DFT results

Co3Y2 in Cmce, orthorhombic by r2SCAN+rVV10 → net magnetization 0.00 Bohr magnetons per atom
Mg2ZnAs2 in P3m1 by TASK → TASK-calculated energy separation between the lowest direct gap and the fundamental gap 0.09 eV
NiMnSi2 in P21/m, monoclinic by r2SCAN → mass per unit volume 5.66 g/cm^3, ΔE vs. competing phases 102 meV/atom, cohesive energy 4.62 eV atom⁻¹, DOS at EF 0.32 per eV per atom
TaHfN in P3m1, trigonal by r2SCAN, with independent particles → Im(ñ) of the film at 365 nm 2.38, film n at 365 nm 2.58
Ta2ZrN in I4/mmm, tetragonal, spin-orbit: if heavy by Ziman's formula (on r2SCAN's electron-phonon coupling, with PBEsol's spin-orbit correction) → (1/ρ)(dρ/dT) of the phonon-limited resistivity at 300 K in r2SCAN with any SOC correction 0.364 % per K
Co3CuN in Pm-3m by revTPSS → calculated band-gap energy 0.00 eV
Al2Pt5Y in I4/mmm, tetragonal by r2SCAN → atomic volume 15.8 Å³/atom
GaY3O6 in Cmc21, orthorhombic by Boltzmann equation in r2SCAN+rVV10 → fraction of the phonon thermal conductivity carried by interband tunneling at 300 K (r2SCAN BTE) 6.52 %, maximum-to-minimum directional phonon thermal conductivity ratio at 300 K from vdW-corrected r²SCAN 1.6, lowest directional κL at 300 K (r2SCAN+vdW) 5.22 W/m-K, mean phonon Γ/ω (r2SCAN+vdW, 300 K) 1.6 %, isotropic average of the lattice thermal conductivity tensor at 300 K (Boltzmann transport, r2SCAN meta-GGA) 6.69 W/m-K
Be4TcNb in F-43m, cubic by r2SCAN → shear modulus 152 GPa, elastic modulus 363 GPa
BaGa2O4 in P63 by HSE06 → formation enthalpy -2.32 eV atom⁻¹
SnMgNa2Te4(110) slab in C2, monoclinic by r2SCAN+rVV10 → γ_surf 0.32 J m⁻²
ordered InSe0.75S0.25 in P63mc, hexagonal by derived from AMSET without the carriers' screening of phonons (r2SCAN's bands fitted to HSE06's, with spin-orbit coupling), and from the phonons' Boltzmann equation (r2SCAN+rVV10) → peak n-type ZT at 600 K with the lattice thermal conductivity scaled from 300 K 0.078
Cd2ZnSe2S in Cmc21 by strained cells' stresses (r2SCAN+rVV10) → longitudinal modulus used as AMSET input 87 GPa
stannite Cu2ZnSiTe4 in I-42m by TASK → TASK-calculated energy separation between the lowest direct gap and the fundamental gap 0.12 eV
Li2LaGa4 in R-3m by linear response in r2SCAN → electron-phonon mass enhancement parameter λ at the r2SCAN level, after any spin-orbit coupling correction 0.37
Ba2GeTe2Se2 in P21/m, monoclinic by HSE06 → calculated band-gap energy 1.54 eV
WScC2 in R-3m, rhombohedral by r2SCAN → formation enthalpy -0.48 eV atom⁻¹
2H-ScCuO2 in P63/mmc, hexagonal by r2SCANh → total (electronic + ionic) dielectric constant 11.5
N3H in Cc, monoclinic by r2SCAN+rVV10 → formation enthalpy 0.40 eV atom⁻¹
Co4YCa(311) slab in F-43m, cubic by r2SCAN → γ_surf 1.31 J m⁻²
BiSb3S6 in P21/m, monoclinic by AMSET without the carriers' screening of phonons (r2SCAN's bands fitted to HSE06's, with spin-orbit coupling) → relative contribution of polar optical phonons to electron scattering in the pure crystal at 900 K 96 %, n-type power factor anisotropy at 900 K (AMSET, best-axis peak over worst-axis value at the same doping) 10.1, AMSET-calculated best-axis power factor (PF) at 900 K, maximized over electron concentration 7.2 μW/(cm K²), n-type electrical conductivity from AMSET at a carrier density of 10¹⁹ cm⁻³ and T = 900 K 10 S/cm, AMSET carrier mobility at an n-type doping level of 10¹⁹ cm⁻³ and T = 900 K 6 cm²/Vs
MgSnAsP in I212121, (012) surface by r2SCAN+rVV10 → γ_surf 0.86 J m⁻²
Na3Se2S in P-62m by HSE06 → calculated band-gap energy 0.91 eV
Ti4Zn2O in C2/m by r2SCAN → formation enthalpy -0.97 eV atom⁻¹